First-principles data

- CHfSiSn in R3m, rhombohedral: RPA@r²SCAN formation energy 0.51 eV/atom
- Hf₃N₂O₃ in Cmcm, orthorhombic: AM05 computed smallest direct gap 3.361 eV
- Br₂ClK₃ in P3̄m1, trigonal, pressure: 1.5 GPa: DFT-r2SCAN lattice constant a 4.486 Å, lattice constant c 10.99 Å, density 2.710 g/cm³, mean distance to the nearest neighbour 3.155 Å, shortest distance from Cl to its first shell of neighbours 3.102 Å, longest distance from Cl to its first shell of neighbours 3.102 Å
- CCuV₂ in R3m, rhombohedral: DFT-r2SCAN resistivity from phonons at 300 K (in the basal plane) 62.16 μΩ cm, resistivity from phonons at 300 K (along c) 63.20 μΩ cm, electron-phonon coupling constant λ 0.930, electrons' mean free path at 300 K 1.575 nm
- AlAuNiZr in P6̄m2, hexagonal: DFT-PBEsol density of states within about 0.2 eV of the Fermi level 0.486 states/eV per atom, shear modulus (Hill average) 70.95 GPa, Young's modulus (Hill average) 185.3 GPa, elastic constant C11 250.3 GPa, elastic constant C12 122.4 GPa, elastic constant C13 96.03 GPa
- rock-salt MgSe in Fm3̄m, cubic: DFT-r2SCAN formation energy -1.46 eV/atom; vs measured: formation enthalpy = -272 kJ/mol (NaCl type (B1), 298 K)
- defect chalcopyrite Al₂CdTe₄: DFT-PBEsol volume 31.7 Å³/atom
- Al₆CuIrTi in P4mm, tetragonal: PET-OMat-S (machine-learned potential) formation energy -0.26 eV/atom
- GeMgO₄Zn in Imma, orthorhombic: DFT-HSE06 energy of mixing from Mg2GeO4 and Zn2GeO4 in the Fd-3m structure -3.060 meV/atom
- C₅Ta₆ in C2/m, monoclinic, +2% (001) biaxial strain, out-of-plane dimension fixed: SevenNet-l3i5 (machine-learned potential) lowest optical phonon at the zone centre (negative if imaginary) 79.16 cm⁻¹
- IrMoO₆Ru in P3m1, trigonal: DFT-HSE06 elastic constant C44 157.7 GPa, largest spin moment on one atom 1.403 μB
- Ag₄Si in Cmmm, orthorhombic, constrained to the Pd₄Si lattice: DFT-HSE06 computed band gap 0.00 eV
- BiNbTiV in I4/mmm, tetragonal: optB88-vdW density of states within about 0.2 eV of the Fermi level 0.831 states/eV per atom
- CaLaRu₂Sn₂ in P4mm, tetragonal: DFT-r2SCAN resistivity from phonons at 300 K (in the basal plane) 59.86 μΩ cm, resistivity from phonons at 300 K (along c) 97.05 μΩ cm, electron-phonon coupling constant λ 0.320, electrons' mean free path at 300 K 3.997 nm
- AlGa₃InN₅ in R3m, rhombohedral, (0001) biaxial strain, ε = -1.6%: DFT-HSE06 computed band gap 1.94 eV
- CrMoV₂ in Fm3̄m, cubic, [110] axis strained uniaxially by +0.75%: DFT-PBEsol density of states within about 0.2 eV of the Fermi level 0.802 states/eV per atom, mean Fermi velocity 5.323 10⁵ m/s
- AlAsGaSb in P3m1, trigonal, pressure: 8 GPa: DFT-PBEsol lowest optical phonon at the zone centre (negative if imaginary) 28.40 cm⁻¹, mean lattice thermal conductivity at 300 K 12.71 W/(m K), lattice thermal conductivity across the c axis at 300 K 13.80 W/(m K), lattice thermal conductivity along the c axis at 300 K 10.51 W/(m K), mean lattice thermal conductivity at 300 K with a single isotope of each element 12.79 W/(m K)
- CuAu-I-type MnNi: r²SCAN+rVV10 net magnetic moment 0.00 μB/atom
- AlGaIn₂P₄ in Pm, monoclinic: DFT-PBEsol (remark: doubtful) mean electronic relative permittivity 10.31, long-wavelength refractive index (mean over directions) 3.211
- Al₃Ga₂NiSc₃ in P6̄2m, hexagonal: N12 formation energy -0.75 eV/atom
- Na2PdClBr3 in Amm2: PBEsol+DMFT largest lasting moment of a d shell in the paramagnet 0.000 μB, largest instantaneous moment of a d shell 0.801 μB
- A15 Cr₃Ge, -4.5% (111) biaxial strain, out-of-plane dimension fixed: CHGNet 0.3.0 (machine-learned potential) lowest optical phonon at the zone centre (negative if imaginary) 112.3 cm⁻¹
- Nb2Pd3Pt3 in C222: DFT-PBEsol formation energy -0.59 eV/atom
- AuCaPbZn₂ in I4mm, tetragonal: optB88-vdW volume 22.9 Å³/atom
- K2SrNi2S4 in C2/m: DFT-PBEsol formation energy -0.99 eV/atom
- Al₂B₂Ga₂P₃Sb₃ in C2, monoclinic: DFT-r2SCAN hole mass (harmonic mean over directions) 0.234 m_e, highest zone-centre vibration of the computed cell 581.3 cm⁻¹, energy of mixing from GaAlBP3 and GaAlBSb3 in the Imm2 structure 53.09 meV/atom
- La3As2Te in Immm: DFT-r2SCAN (remark: without LO-TO splitting) highest zone-center phonon frequency 170 cm-1
- CaYIr2Rh2 in Imm2: DFT-r2SCAN mean distance from Rh to its 6 nearest neighbours 2.664 Å
- InLa₇ in Fm3̄m, cubic, +4.5% strain along the [110] axis, no transverse cell relaxation: PET-MAD-S 1.6 (machine-learned potential) lowest optical phonon at the zone centre (negative if imaginary) -41.13 cm⁻¹
- HfN₄NbZr₂ in Pmmm, orthorhombic: DFT-r2SCAN density of states within about 0.2 eV of the Fermi level 0.326 states/eV per atom
- NaK2P in Fm-3m: HSEsol computed band gap 0.78 eV
- 15R-CSi: vdW-DF3-opt2 computed band gap 1.97 eV; vs measured: band gap = 3.02 eV (15R, 0 K)